First-principles data

[DFT-HSE06] BN (F-43m), Co substituting for B, 12.5% Co: theoretical gap between filled and empty levels = 0.000 eV, net spin moment of the cell = 2 μB, largest spin moment on one atom = 1.849 μB